Calculated properties

Ag3Sn2Ge3P6 in I-43m; r²SCANh; calculated energy band gap: 0.63 eV
BaNiO3 in P63cm; HSE06 hybrid DFT; calculated energy band gap: 3.39 eV
BiSbTe2Se in R3m; HSE06 hybrid DFT; calculated energy band gap: 0.79 eV
La2NbIr3Be12 in P6/mmm; r2SCAN meta-GGA; calculated energy band gap: 0.00 eV
scandium carbodiimide in R-3c; DD-r²SCANH; calculated energy band gap: 5.54 eV
MnFe2O5 in Pnnm; r²SCAN+U; calculated energy band gap: 1.40 eV
LiMnIr6 in Fm-3m; r2SCAN meta-GGA; calculated energy band gap: 0.00 eV
Ge17Se3 in Pmma; HSE06 hybrid DFT; calculated energy band gap: 0.26 eV
(NO)(CO2)(BF4) in P21/m; HSE06 hybrid DFT; calculated energy band gap: 3.93 eV
LiAl4O5(OH)3 in R3m; r2SCAN meta-GGA; calculated energy band gap: 6.41 eV
ZrTiN2 in P63/mmc; HSE06 hybrid DFT; calculated energy band gap: 0.00 eV
copper iron diselenide in P-4m2; HSEsol; calculated energy band gap: 1.27 eV
BiInSi2Te6 in R3; r²SCAN+rVV10; calculated energy band gap: 1.01 eV
PtSnTe in Pca21; HSE06 hybrid DFT; calculated energy band gap: 0.20 eV
Ba3SnO in P63/mmc; HSE06 hybrid DFT; calculated energy band gap: 0.15 eV
MgMn2Se2S in P3m1; HSE06 hybrid DFT; calculated energy band gap: 3.12 eV
Pb2S3 in C2/m; optB86b-vdW; calculated energy band gap: 0.00 eV
Cu2Ge2Te3 in R-3m; HSE06 hybrid DFT; calculated energy band gap: 0.91 eV
alpha-NaFeO2-type SrHfN2 in R-3m; HSE06 hybrid DFT; calculated energy band gap: 1.19 eV
Mg2ZnN2 in I4/mmm; r2SCAN meta-GGA; calculated energy band gap: 1.80 eV
Ba3Pd2S in Cmmm; GGA-PBEsol; calculated energy band gap: 0.00 eV
NaMgScTeSe2 in Imm2; HSE06 hybrid DFT; calculated energy band gap: 1.49 eV
ZnGa2SiN4 in I-42m; DD-r²SCANH with spin-orbit coupling; calculated energy band gap: 4.52 eV
BiAsO2S in P21/c; r²SCAN+D4; calculated energy band gap: 1.97 eV
Cu2HgSiTe2S2 in C2; HSE06 hybrid DFT; calculated energy band gap: 1.01 eV
Sr2Pr3As4Br in P63/mmc; HSE06 hybrid DFT (remark: 4f levels left out); calculated energy band gap: 0.23 eV
SrAs2 in P21/c; r²SCAN+rVV10; calculated energy band gap: 0.74 eV
RbKSnSi3As6 in C2/c; HSE06 hybrid DFT; calculated energy band gap: 1.16 eV
ZnAl4P4S in R3m; HSE06 hybrid DFT; calculated energy band gap: 1.41 eV
Ga2Al4O9 in P-3c1; HSE06 hybrid DFT; calculated energy band gap: 6.63 eV
Mo4P3Te2 in P63/mmc; r²SCAN+D4; calculated energy band gap: 0.00 eV
K8Al2O7 in Pa-3; HSE06 hybrid DFT; calculated energy band gap: 3.38 eV